Calculations on gaseous Nb(OEt) (name: ethoxoniobium) with binary-encounter-Bethe (BEB) theory on G0W0 levels//ωB97X-D3(BJ) (remark: not checked against measurements) yield a total ionisation cross section σ_ion for 50 eV electrons of 14.7 Å², a total ionisation cross section σ_ion for 70 eV electrons of 15.1 Å², a total ionisation cross section σ_ion for 100 eV electrons of 14.4 Å², a total ionisation cross section σ_ion for 200 eV electrons of 11.3 Å², a total ionisation cross section σ_ion for 500 eV electrons of 6.59 Å² and a total ionisation cross section σ_ion for 1000 eV electrons of 3.98 Å². With binary-encounter-Bethe (BEB) theory on G0W0 levels//ωB97X-D3(BJ), we obtain for gaseous TaCl3Br (name: bromotrichlorotantalum) (remark: not checked against measurements) a total ionisation cross section σ_ion for 50 eV electrons of 18.4 Å², a total ionisation cross section σ_ion for 70 eV electrons of 18.9 Å², a total ionisation cross section σ_ion for 100 eV electrons of 18.0 Å², a total ionisation cross section σ_ion for 200 eV electrons of 13.8 Å², a total ionisation cross section σ_ion for 500 eV electrons of 7.86 Å² and a total ionisation cross section σ_ion for 1000 eV electrons of 4.71 Å². With binary-encounter-Bethe (BEB) theory on G0W0 levels//ωB97X-D3(BJ), we obtain for gaseous Ir(MeCp)(C4H6) (name: (butadiene)(methylcyclopentadienyl)iridium) (remark: not checked against measurements) a total ionisation cross section σ_ion for 50 eV electrons of 33.1 Å², a total ionisation cross section σ_ion for 70 eV electrons of 34.4 Å², a total ionisation cross section σ_ion for 100 eV electrons of 33.0 Å², a total ionisation cross section σ_ion for 200 eV electrons of 25.8 Å², a total ionisation cross section σ_ion for 500 eV electrons of 15.0 Å² and a total ionisation cross section σ_ion for 1000 eV electrons of 9.07 Å². With binary-encounter-Bethe (BEB) theory on G0W0 levels//ωB97X-D3(BJ), we obtain for gaseous CBrI2 (name: bromodiiodomethyl radical) (remark: not checked against measurements) a total ionisation cross section σ_ion for 50 eV electrons of 17.2 Å², a total ionisation cross section σ_ion for 70 eV electrons of 17.0 Å², a total ionisation cross section σ_ion for 100 eV electrons of 15.7 Å², a total ionisation cross section σ_ion for 200 eV electrons of 11.5 Å², a total ionisation cross section σ_ion for 500 eV electrons of 6.33 Å² and a total ionisation cross section σ_ion for 1000 eV electrons of 3.74 Å². Calculations on gaseous Zn(Me-amd)2 (name: bis(N,N'-dimethylacetamidinato)zinc) with binary-encounter-Bethe (BEB) theory on G0W0 levels//ωB97X-D3(BJ) (remark: not checked against measurements) yield a total ionisation cross section σ_ion for 50 eV electrons of 32.1 Å², a total ionisation cross section σ_ion for 70 eV electrons of 34.3 Å², a total ionisation cross section σ_ion for 100 eV electrons of 33.9 Å², a total ionisation cross section σ_ion for 200 eV electrons of 27.9 Å², a total ionisation cross section σ_ion for 500 eV electrons of 17.0 Å² and a total ionisation cross section σ_ion for 1000 eV electrons of 10.5 Å². With binary-encounter-Bethe (BEB) theory on G0W0 levels//ωB97X-D3(BJ), we obtain for gaseous RhH(CO)2 (name: dicarbonylhydridorhodium) (remark: not checked against measurements) a total ionisation cross section σ_ion for 50 eV electrons of 12.3 Å², a total ionisation cross section σ_ion for 70 eV electrons of 13.3 Å², a total ionisation cross section σ_ion for 100 eV electrons of 13.2 Å², a total ionisation cross section σ_ion for 200 eV electrons of 11.0 Å², a total ionisation cross section σ_ion for 500 eV electrons of 6.77 Å² and a total ionisation cross section σ_ion for 1000 eV electrons of 4.18 Å². With binary-encounter-Bethe (BEB) theory on G0W0 levels//ωB97X-D3(BJ), we obtain for gaseous HfO(OH) (name: hydroxooxohafnium) (remark: not checked against measurements) a total ionisation cross section σ_ion for 50 eV electrons of 8.47 Å², a total ionisation cross section σ_ion for 70 eV electrons of 8.94 Å², a total ionisation cross section σ_ion for 100 eV electrons of 8.79 Å², a total ionisation cross section σ_ion for 200 eV electrons of 7.18 Å², a total ionisation cross section σ_ion for 500 eV electrons of 4.34 Å² and a total ionisation cross section σ_ion for 1000 eV electrons of 2.66 Å². Calculations on gaseous BMeI (name: iodo(methyl)boron) with binary-encounter-Bethe (BEB) theory on G0W0 levels//ωB97X-D3(BJ) (remark: not checked against measurements) yield a total ionisation cross section σ_ion for 50 eV electrons of 10.7 Å², a total ionisation cross section σ_ion for 70 eV electrons of 10.8 Å², a total ionisation cross section σ_ion for 100 eV electrons of 9.98 Å², a total ionisation cross section σ_ion for 200 eV electrons of 7.41 Å², a total ionisation cross section σ_ion for 500 eV electrons of 4.13 Å² and a total ionisation cross section σ_ion for 1000 eV electrons of 2.45 Å².